{"formula": "a-SiO₂", "case": "reaction Si-O + H2S → Si-SH + H-O of one molecule with one Si-O bond, for one 1.63 Å Si–O bond chosen for its low-energy transition state, attacked Si coordinated by 4 O, leaving O by 2 Si, Si–O–Si angle 117°", "xc": "rev-vdW-DF2 on r2SCAN+rVV10 geometries", "remark": "not checked against measurements; a learned potential made the glass", "ΔE(free molecule + empty glass → pre-reaction complex) [eV]": -0.19}